Calculated properties

Calculations on the Mössbauer signal from 237Np nuclei in C1 Cr2 Np1 Si2 (P4/mmm) with r²SCAN yield a Np isomer shift δ (vs. NpAl2) of 12 mm/s.
With r²SCAN, we obtain for the 237Np Mössbauer spectrum of KZnNpO5 (C2/c) a Np isomer shift δ (vs. NpAl2) of -81 mm/s, an eQV_zz(Np) of -61.82 mm/s, a principal EFG component V_zz at the Np site of -31.6 ×10²¹ V/m² and a η_Q(Np) of 0.16.
With r2SCAN+rVV10, we obtain for the 237Np Mössbauer spectrum of Np2Cl8F (P-1) a Np isomer shift δ (vs. NpAl2) of -13 mm/s.
Calculations on the Mössbauer signal from 237Np nuclei in Mg2 Na3 Np1 O6 (C2/m) with r²SCAN yield a Np isomer shift δ (vs. NpAl2) of -39 mm/s.
Calculations on the 237Np Mössbauer spectrum of NpHIBr (R3m) with r2SCAN+rVV10 yield a Np isomer shift δ (vs. NpAl2) of 29 mm/s.
Calculations on the 237Np Mössbauer spectrum of Y2NpO6 (P42/mnm) with r²SCAN yield a Np isomer shift δ (vs. NpAl2) of -61 mm/s.
With r2SCAN+rVV10, we obtain for the Mössbauer signal from 237Np nuclei in I6 K2 Np1 (R-3) a Np isomer shift δ (vs. NpAl2) of 1 mm/s.
With r2SCAN+rVV10, we obtain for the 237Np Mössbauer spectrum of NpH2Br6 (Pnnm) a Np isomer shift δ (vs. NpAl2) of -1 mm/s.